## MgCdZn4Te6 (space group P3m1, No. 156)
r²SCAN results
mh* (harmonic average over directions): 0.360 m_0

## Ge3S4Te2 (space group P3m1, No. 156)
DFT-LDA results
computed bandgap energy: 0.00 eV

## GaAlS2Se (space group Cm, No. 8), -1.2% [010] uniaxial strain
GGA-PBEsol results
E_strained − E_unstrained: 1.018 meV per atom
uniaxial stress (tension positive): -1.145 GPa

## TaCu (space group P-6m2, No. 187)
MACE-MPA-0 (machine-learned potential) results
lowest zone-centre optic mode frequency (negative when imaginary): 69.42 cm⁻¹

## SnPbSi2O8 (space group Cmm2, No. 35)
PET-MAD-S 1.6 (machine-learned potential) results
lowest zone-centre optic mode frequency (negative when imaginary): 120.0 cm⁻¹
isotropic average of the lattice thermal conductivity tensor at room temperature: 7.471 W m-1 K-1
mean κ_lat of the monoisotopic crystal at room temperature: 7.527 W m-1 K-1

## ordered Zn2Se0.5S0.5Po (space group I-4, No. 82), ε = +3% along [110], all other strain components zero
HSE results
computed smallest valence-to-conduction band gap at the same k-point: 1.095 eV

## Ni3In2Sn (space group P6/mmm, No. 191)
HSE results
B0: 119 GPa

## In4BiSb3 (space group I4mm), at 2 GPa
r²SCAN results
lowest zone-centre optic mode frequency (negative when imaginary): 34.88 cm⁻¹